Simulation summary

BaCaHfO4 [Pnma] by hybrid DFT (HSE06) => magnetic moment per atom 0.00 μB per atom
Bi3CrGeVO12 [P21/m, no. 11] by DFT (r2SCAN) => magnetic moment per atom 0.00 μB per atom
PbCa4O5 [I4, no. 79] by hybrid DFT (HSE06) => magnetic moment per atom 0.00 μB per atom
Co3Sc2Si4 [Cmce, no. 64] by DFT (r2SCAN) => magnetic moment per atom 0.00 μB per atom
Os5FeMn2 [Amm2, no. 38] by DFT (r2SCAN) => magnetic moment per atom 0.15 μB per atom
SnClF2 [Cm, no. 8] by r2SCAN+rVV10 => magnetic moment per atom 0.00 μB per atom
CaNdNiTaO6 [Pc] by r2SCAN+U (remark: 4f moments left out) => magnetic moment per atom 0.00 μB per atom
ReNb7Ta7IrO40 [P1, no. 1] by r2SCANh => magnetic moment per atom 0.00 μB per atom
SnCr3C6SbTe2 [P3m1, no. 156] by DFT (r2SCAN) (remark: the magnetic order is undecided) => magnetic moment per atom 0.18 μB per atom
Mg2Zr3N5 [P63/mmc] by DFT (r2SCAN) => magnetic moment per atom 0.00 μB per atom
InW8V [I4/mmm, no. 139] by DFT-PBEsol => magnetic moment per atom 0.00 μB per atom
In15BiSe8S16 [Cm, no. 8] by HSEsol => magnetic moment per atom 0.00 μB per atom
CuGaTeS [Cc] by hybrid DFT (HSE06) => magnetic moment per atom 0.00 μB per atom
Y2Mg2O5 [Pnnm] by r2SCAN+U => magnetic moment per atom 0.00 μB per atom
Cr9CoCa10O40 [I-4m2, no. 119] by r2SCAN+U (remark: the magnetic order is undecided) => magnetic moment per atom 0.05 μB per atom
barium titanium oxide [C2221, no. 20] by DFT (r2SCAN) => magnetic moment per atom 0.00 μB per atom
Ti7Al16PdO40 [Pmm2, no. 25] by hybrid DFT (HSE06) => magnetic moment per atom 0.00 μB per atom
ordered K0.5Na2.5As [Immm, no. 71] by r2SCAN+rVV10 => magnetic moment per atom 0.00 μB per atom
Cu16SnSi7O24 [P1] by B3LYP => magnetic moment per atom 0.00 μB per atom
OsMoB4 [Pmm2, no. 25] by DFT (r2SCAN) => magnetic moment per atom 0.00 μB per atom
Co2GeAs5 [C2/m, no. 12] by DFT (r2SCAN) => magnetic moment per atom 0.00 μB per atom
Pt2AgO6 [P42/mnm, no. 136] by DFT (r2SCAN) => magnetic moment per atom 0.00 μB per atom
CaCdO4 [P21/c, no. 14] by DFT (r2SCAN) => magnetic moment per atom 0.00 μB per atom
SiTeS [Cc, no. 9] by r2SCAN+rVV10 => magnetic moment per atom 0.00 μB per atom